DFT results

r2SCAN meta-GGA run on Nb3B4 in Immm finished: density of states within about 0.2 eV of the Fermi energy = 0.279 states/eV per atom
DFT-LDA run on C₂H₂BClF₃N in P1̄, at 0.5 GPa (remark: doubtful) finished: direction-averaged hole mass m_h (harmonic mean) = 4.397 m_e
MACE-MPA-0 (machine-learned potential) run on MnFe₃Co₃Pt in Pmm2, ε_biax = +0.8% in the (010) plane finished: cell volume per atom = 12.4 Å³ per atom
PBEsol+DMFT run on Fe5Si in P-62m, on the lattice of Ni5Si finished: calculated band gap = 0.00 eV
GW (G₀W₀@r2SCAN) run on C₁₀H₈N₂ in P2₁/c finished: calculated band gap = 5.55 eV
SevenNet-l3i5 (machine-learned potential) run on Mn₃Pt₂PdNi₆ in Pmm2 finished: G_H = 72.72 GPa, Young's modulus E in the Hill approximation = 191.5 GPa, Hill-averaged Poisson ratio = 0.316, v_L (polycrystal) = 4.938 km/s, S-wave velocity of the polycrystalline material = 2.559 km/s, θ_D^el = 366.2 K
HSE06 hybrid DFT run on InCuSnS₃ in Ama2 finished: calculated band gap = 1.52 eV
HSE06 hybrid DFT run on In₂ScBN₄ in R3m finished: calculated lowest direct bandgap = 1.779 eV
PET-OMAD-S (machine-learned potential) run on ReB₂ in P6₃/mmc finished: cell volume per atom = 8.8 Å³ per atom
DFT (PBEsol) run on Hg2Cd3Se4Te in Imm2 finished: cell volume per atom = 29.7 Å³ per atom
rigid-ion Morse (force field) run on Sr₄SiGeO₈ in Cmmm finished: cell volume per atom = 12.8 Å³ per atom
rev-vdW-DF2 run on Nb₃TeSe in Cmcm (remark: doubtful) finished: density of states within about 0.2 eV of the Fermi energy = 0.518 states/eV per atom